crystal, space group, theory, volume [Å³ per atom]
MnBeSi, Imm2, r2SCAN, 10.3
Fe2BeO4, "Fd-3m, no. 227", PBE+U, 9.6
SrCa2F6, P-3m1, r2SCAN0, 14.2
Ga5RhSc, "P4/mmm, no. 123", r2SCAN, 16.8
NpTc2, R-3m, r2SCAN, 18.1
Ru4UThY2, "I-42m, no. 121", PBE, 20.4
Pd3Fe11Li2N4, "Pmmm, no. 47", r2SCAN, 11.2
Th3Ge2Se2, "I213, no. 199", r2SCAN, 25.5